Calculated properties

Within r2SCAN meta-GGA, Y$_5$NS$_5$ in C2/m is found to have an Y 4d partial density of states at the Fermi level per eV per Y atom of 0.51, a N 2p partial density of states at the Fermi level per eV per N atom of 0.054 and a S 3p partial density of states at the Fermi level per eV per S atom of 0.046.

Within r2SCAN meta-GGA, SrZn$_6$Al$_4$ in P-6m2 is found to have a Sr 4d partial density of states at the Fermi level per eV per Sr atom of 0.25, a Zn 3d partial density of states at the Fermi level per eV per Zn atom of 0.012 and an Al 3p partial density of states at the Fermi level per eV per Al atom of 0.38.

Within r²SCAN+rVV10, La6Mg2ON in Fm-3m is found to have a La 5d partial density of states at the Fermi level per eV per La atom of 1.03, a La 4f partial density of states at the Fermi level per eV per La atom of 0.083, an O 2p partial density of states at the Fermi level per eV per O atom of 0.026 and a N 2p partial density of states at the Fermi level per eV per N atom of 0.042.

Within r2SCAN meta-GGA, YFe$_5$Al in Pnma is found to have an Y 4d partial density of states at the Fermi level per eV per Y atom of 0.42, a Fe 3d partial density of states at the Fermi level per eV per Fe atom of 0.46 and an Al 3p partial density of states at the Fermi level per eV per Al atom of 0.31.

Sc$_5$Si$_3$ in I4/mcm was studied in r2SCAN meta-GGA, where its Sc 3d partial density of states at the Fermi level per eV per Sc atom equals 1.01 and its Si 3p partial density of states at the Fermi level per eV per Si atom equals 0.083.

Within r2SCAN meta-GGA, Zr6CoIn2 in P-62m is found to have a Zr 4d partial density of states at the Fermi level per eV per Zr atom of 0.95, a Co 3d partial density of states at the Fermi level per eV per Co atom of 0.49, an In 5s partial density of states at the Fermi level per eV per In atom of 0.026 and an In 5p partial density of states at the Fermi level per eV per In atom of 0.32.

Within r2SCAN meta-GGA, Ca$_2$Pd$_3$Ga$_4$ in Cmce is found to have a Ca 3d partial density of states at the Fermi level per eV per Ca atom of 0.38, a Pd 4d partial density of states at the Fermi level per eV per Pd atom of 0.24, a Ga 4s partial density of states at the Fermi level per eV per Ga atom of 0.060 and a Ga 4p partial density of states at the Fermi level per eV per Ga atom of 0.49.

Within r2SCAN meta-GGA, Ti$_3$TaFe$_8$ in R3m is found to have a Ti 3d partial density of states at the Fermi level per eV per Ti atom of 0.63, a Ta 5d partial density of states at the Fermi level per eV per Ta atom of 0.66 and a Fe 3d partial density of states at the Fermi level per eV per Fe atom of 0.44.

Within r2SCAN meta-GGA, SrScZn$_4$ in P6/mmm is found to have a Sr 4d partial density of states at the Fermi level per eV per Sr atom of 0.69, a Sc 3d partial density of states at the Fermi level per eV per Sc atom of 0.89 and a Zn 3d partial density of states at the Fermi level per eV per Zn atom of 0.006.

Within r2SCAN meta-GGA, Ta$_2$Mo$_3$ in R-3m is found to have a Ta 5d partial density of states at the Fermi level per eV per Ta atom of 0.35 and a Mo 4d partial density of states at the Fermi level per eV per Mo atom of 0.32.

GeBSe4 in I41/a was studied in r²SCAN+rVV10, where its Ge 4s partial density of states at the Fermi level per eV per Ge atom equals 0.002, its Ge 4p partial density of states at the Fermi level per eV per Ge atom equals 0.011, its B 2p partial density of states at the Fermi level per eV per B atom equals 0.006 and its Se 4p partial density of states at the Fermi level per eV per Se atom equals 0.58.

ScZn2Ga in P4/mmm was studied in r2SCAN meta-GGA, where its Sc 3d partial density of states at the Fermi level per eV per Sc atom equals 1.16, its Zn 3d partial density of states at the Fermi level per eV per Zn atom equals 0.016, its Ga 4s partial density of states at the Fermi level per eV per Ga atom equals 0.015 and its Ga 4p partial density of states at the Fermi level per eV per Ga atom equals 0.45.